Formula; Case; Method; Remark; Greatest recoil energy of any of the slab's O atoms [eV]; Greatest recoil energy of any of the slab's Hf atoms [eV]; Greatest recoil energy of any of the slab's F atoms [eV]
surface-fluorinated monoclinic HfO2(-111) (F areal density 18.3 nm⁻²); one impact of a neutral 25 eV Ar atom, incident at 30° from the normal, on a line that passes 1.02 Å from F 1.2 Å above the top and 1.97 Å from F 1.0 Å above the top, slab at 0 K; r2SCAN molecular dynamics; "the total energy wasn't well conserved; one trajectory, not a mean"; 2.25; 1.99; 7.88